MoReIr2 (space group Pmm2), (100) surface, slab: large by r²SCAN → H₂O adsorption energy using the regularized-restored SCAN (r²SCAN) functional -0.79 eV, NH₃ adsorption energy using the regularized-restored SCAN (r²SCAN) functional -1.22 eV, adsorption energy of H₂O relative to that of NH₃ at the r²SCAN level 0.42 eV
Cu2PdPtO4 (space group Pnnm), (211) surface, slab: large by r²SCAN → H₂O adsorption energy using the regularized-restored SCAN (r²SCAN) functional -1.35 eV, NH₃ adsorption energy using the regularized-restored SCAN (r²SCAN) functional -2.07 eV, adsorption energy of H₂O relative to that of NH₃ at the r²SCAN level 0.72 eV
(001) W₂Si surface (space group P4/nmm), slab: large by r²SCAN → H₂O adsorption energy using the regularized-restored SCAN (r²SCAN) functional -0.31 eV, NH₃ adsorption energy using the regularized-restored SCAN (r²SCAN) functional -0.79 eV, adsorption energy of H₂O relative to that of NH₃ at the r²SCAN level 0.48 eV
(010) Ni₃Si₅P surface (space group Imm2), slab: large by r²SCAN → H₂O adsorption energy using the regularized-restored SCAN (r²SCAN) functional -0.22 eV, NH₃ adsorption energy using the regularized-restored SCAN (r²SCAN) functional -0.69 eV, adsorption energy of H₂O relative to that of NH₃ at the r²SCAN level 0.47 eV